Computed values

A chlorine substitutional on selenium (Cl_Se) (site 4 of 4) in Se₂F (space group P1) (6.25% Cl-doped) was studied in r2SCAN+D3(BJ), where its length of lattice vector a equals 4.882 Å, its unit-cell parameter b equals 5.472 Å, its unit-cell parameter c equals 6.222 Å, its ⟨dNN⟩ (dopant site, 2-fold coordination) equals 2.596 Å and its ΔV_atom/V_atom equals 1.876 %.
A titanium substitutional on iridium (Ti_Ir) in A15 Cr₃Ir (1-in-8 replacement) was studied in r2SCAN meta-GGA, where its length of lattice vector a equals 4.615 Å, its ⟨dNN⟩ (dopant site, 12-fold coordination) equals 2.583 Å and its ΔV_atom/V_atom equals 0.275 %.
Nb substituting for Pb in β-PbO2 (space group P42/mnm) (1 in 8) was studied in r2SCAN meta-GGA, where its length of lattice vector a equals 4.976 Å, its unit-cell parameter c equals 3.402 Å, its ⟨dNN⟩ (dopant site, 6-fold coordination) equals 2.014 Å and its ΔV_atom/V_atom equals -1.028 %.
A cadmium substitutional on iron (Cd_Fe) in iron disilicide (space group P4/mmm) (1-in-8 replacement) was studied in DFT (PBEsol), where its length of lattice vector a equals 2.740 Å, its unit-cell parameter c equals 5.151 Å, its ⟨dNN⟩ (dopant site, 8-fold coordination) equals 2.586 Å and its ΔV_atom/V_atom equals 5.574 %.
SrFeSn₃ (space group Fmm2) was studied in DFT (PBEsol), where its length of lattice vector a equals 6.721 Å, its unit-cell parameter b equals 6.725 Å, its unit-cell parameter c equals 10.74 Å, its density equals 6.836 g/cc, its mean nearest-neighbor separation equals 2.671 Å and its mean nearest-neighbour (NN) distance of iron for a coordination number of 5 equals 2.509 Å.
Within DFT (PBEsol), a palladium substitutional on nickel (Pd_Ni) in Fe₆Co₃PtNi₂ (space group P4/mmm) (12.5% Pd-doped) is found to have a length of lattice vector a of 2.655 Å, a unit-cell parameter c of 19.55 Å, a ⟨dNN⟩ (dopant site, 12-fold coordination) of 2.591 Å and a ΔV_atom/V_atom of 0.859 %.
Within r2SCAN meta-GGA, a tin substitutional on aluminum (Sn_Al) in ScInAlN₃ (space group P2/m) (1-in-4 replacement) is found to have a length of lattice vector a of 5.523 Å, a unit-cell parameter b of 3.188 Å, a unit-cell parameter c of 7.770 Å, a ⟨dNN⟩ (dopant site, 6-fold coordination) of 2.298 Å and a ΔV_atom/V_atom of 5.087 %.
TaNbFe2B2 (space group Amm2) was studied in r2SCAN meta-GGA, where its length of lattice vector a equals 3.070 Å, its unit-cell parameter b equals 3.225 Å and its unit-cell parameter c equals 13.94 Å.
A rhenium substitutional on tantalum (Re_Ta) (7-fold site) in Ta₃B₄ (space group Immm) (1-in-15 replacement) was studied in r2SCAN meta-GGA, where its length of lattice vector a equals 3.126 Å, its unit-cell parameter b equals 3.270 Å, its unit-cell parameter c equals 14.00 Å, its ⟨dNN⟩ (dopant site, 7-fold coordination) equals 2.376 Å and its ΔV_atom/V_atom equals -0.781 %.
Within r2SCAN meta-GGA, an oxygen substitutional on nitrogen (O_N) (next to 5 Hf and 1 Ti) in Hf₂TiN₃ (space group P2₁/m) (1-in-12 replacement) is found to have a length of lattice vector a of 5.454 Å, a unit-cell parameter b of 3.150 Å, a unit-cell parameter c of 7.681 Å, a ⟨dNN⟩ (dopant site, 6-fold coordination) of 2.310 Å and a ΔV_atom/V_atom of 0.155 %.
Cd substituting for Zn in CuZnAs (space group F-43m) (1 in 8) was studied in r2SCAN meta-GGA, where its length of lattice vector a equals 5.799 Å, its ⟨dNN⟩ (dopant site, 4-fold coordination) equals 2.598 Å and its ΔV_atom/V_atom equals 2.052 %.
CsLiGeF₆ (space group C2) was studied in r2SCAN meta-GGA, where its length of lattice vector a equals 5.136 Å, its unit-cell parameter b equals 8.910 Å, its unit-cell parameter c equals 6.518 Å, its density equals 3.635 g/cc, its mean nearest-neighbor separation equals 1.963 Å and its mean nearest-neighbour (NN) distance of lithium for a coordination number of 6 equals 2.026 Å.